| Crystal | System | Method | Remark | E_surf [J m⁻²] | expt. |
|---|---|---|---|---|---|
| (111)-oriented face-centered cubic gold surface | film 18.8 angstroms in thickness | DFT-PBE | doubtful: it includes the strain energy of another functional's geometry | 0.59 | Au (fcc, Fm-3m): mean surface energy = 1.4 J/m² |